Calculated properties

OH-covered SiO2 (0001) surface (α-quartz model) with 9.7 silanediol-type hydroxyls per nm², counted as OH, etch step (*O)2SiF2 + HCOOH(g) → (*O)SiF2(OCHO) + *OH (HCOOH breaking the Si-O back bond), 1.44 nm² cell | HSE06-D3(BJ)//r²SCAN+rVV10 (remark: r2SCAN+rVV10 missed its lab check on barriers) | intrinsic barrier from the adsorbed state: 1.96 eV | energy of the transition state relative to the isolated reactants: 1.21 eV | reverse reaction barrier: 0.46 eV
otherwise passivated Si(001)-(2×1):Cl surface, reaction Br* + H* → HBr(g) (recombinative desorption) at the two atoms of one dimer (Si-Br and Si-H), 2.36 nm² cell | HSE06-D3(BJ)//r²SCAN+rVV10 with a ωB97M-V cluster correction (remark: r2SCAN+rVV10 missed its lab check on barriers; the saddle may be that of another motion) | reaction barrier: 2.58 eV | E_a,rev (from adsorbed products): 0.12 eV | overall barrier for reaction and desorption, taken as the largest uphill energy difference from any earlier to any later state: 3.17 eV